First-principles data

* amorphous InGaZnO4 of low density (5.53 g/cm³), O atom (bonded to 2 In and 1 Ga; 2.93 Å from the defect) at an O vacancy holding one H (charge -1; as H on metal; the missing O was bonded to 2 In and 1 Zn; nearest metals Zn at 1.7 Å, In at 1.7 Å, In at 2.3 Å, Zn at 3.2 Å and In at 3.3 Å): r²SCAN (remark: not checked against measurements; a learned potential made the glass; metals trap two of the electrons, and in HSE06 such forms are almost never as stable as charge +1; without the cell's charged background, about 0.2 eV higher per unit of positive charge; with the core hole its sign may differ) initial-state O 1s binding-energy shift (relative to its element's mean in the defect-free film) -0.01 eV, initial-state O 1s binding-energy shift (relative to the same atom without the defect) -0.01 eV